Calculated properties

r2SCAN gives Sr3CaAl2Ir2SbAsO6 (space group Pc) a heat of formation of -2.38 eV/atom. LDA predicts that PdBeSi (space group P4/nmm) has a heat of formation of -0.29 eV/atom.